| Compound | Space group | Theory | Result |
|---|---|---|---|
| Ba8As5I | I-4 | r2SCAN+rVV10 | formation enthalpy -1.50 eV per atom |
| ScTl2RbF6 | P21/c | r2SCAN | formation enthalpy -3.09 eV per atom |
| LaUZn2Sb2O2 | P4mm | r2SCAN | size of the spin moment per uranium atom with spin-orbit interaction included 2.12 μ_B |
| ordered LiInTe0.5Se1.5 | C2 | r2SCAN+rVV10 | calculated Eg^dir 1.95 eV; calculated band gap with SOC 1.83 eV |
| AgMgSr6 | I4/mmm | r2SCAN | NN Sr–Ag separation 3.52 Å; NN Sr–Mg separation 3.52 Å; nearest-neighbour spacing d(Sr–Sr) 3.95 Å |
| CaFe2AsP | I4mm | r2SCAN | occupation n_3d per Fe atom 6.8; centre of gravity of the occupied Fe 3d states with respect to the Fermi energy -2.86 eV; occupation n_4s per As atom 1.7; centre of gravity of the occupied As 4s states with respect to the Fermi energy -11.71 eV; occupation n_4p per As atom 4.2; centre of gravity of the occupied As 4p states with respect to the Fermi energy -3.75 eV |
| GaK2RbAs2 | Ibam | r2SCAN+rVV10 shifted to the HSE06 gap | n∞ 2.64; electronic dielectric constant 6.98; RI at 589 nm 3.35; long-wavelength Δn 0.132; optical anisotropy Δn (589 nm) 0.382; photon energy at which the direct absorption coefficient reaches 1 μm⁻¹ 1.29 eV |
| Cs3RuBr7 | P4/mbm | r2SCAN+rVV10 | calculated Eg^dir 0.38 eV |
| V4O5F7 | P1 | r2SCAN+U | atomic volume 12.4 Å³/atom |
| Y2Co3Al9 | Cmcm | r2SCAN | bare Drude plasma energy 2.85 eV; smallest principal value of unscreened ħω_p 2.05 eV; position of the lowest plasmon resonance 16.64 eV; solar absorptance of an opaque sample 49 %; visible light transmittance of a 10 nm film 18 %; bandwidth of hyperbolic dispersion 0.00 eV |
| CuCr2O5 | C2/c | r2SCAN+U | mean Bader charge on copper atoms 1.20 e; mean Bader charge on chromium atoms 2.07 e; mean Bader charge on oxygen atoms -1.07 e |
| In4PtPd3 | R3 | r2SCAN | Drude plasma frequency 4.82 eV; √⟨v_F²⟩ 7.22 ×10⁵ m/s; resistivity–mean free path product (ρλ) 16.0 ×10⁻¹⁶ Ω m²; plasma frequency along the direction where it is lowest 4.71 eV; maximum plasma frequency 5.04 eV; ρλ product along the best axis 14.7 ×10⁻¹⁶ Ω m² |